First-principles data

With DFT-r2SCAN, we obtain for Cr₂CsF₆ in Imma a heat of formation of -3.03 eV/atom.

Calculations on MoMn₃O₆ in R3 with DFT-r2SCAN yield a mass density of 5.36 g/cm^3 and a cohesive energy per atom of 5.28 eV/atom.

With AMSET (on r²SCAN's bands), we obtain for KNa2AcBi2Se6 in C2/m (light: 520, lifetime: 1, gap: HSE06, bands: semilocal) a μn in the cell of 4.7 cm² V⁻¹ s⁻¹ and a μp in the cell of 4.2 cm² V⁻¹ s⁻¹.

Calculations on Ti3Fe2Rh3Sn3 in P3m1 with DFT-PBEsol yield a mean atomic volume of 15.6 Å^3/atom.

With r²SCAN+rVV10, we obtain for TaCo2As3 in P-6m2 a heat of formation of -0.03 eV/atom.

Calculations on Ir₂CoS₅ in C2/c with HSE06+D3 yield a mean atomic volume of 15.6 Å^3/atom.

With r²SCANh, we obtain for NiLaO₂ in C2/m a total magnetic moment per atom of 0.00 μB per atom.

With DFT-r2SCAN, we obtain for Cu₅Fe₃ in I4/mmm a mass density of 8.52 g/cm^3, a decomposition energy (negative if stable) of 170 meV atom⁻¹, a cohesive energy per atom of 4.01 eV/atom and a total DOS at the Fermi energy of 0.52 per eV per atom.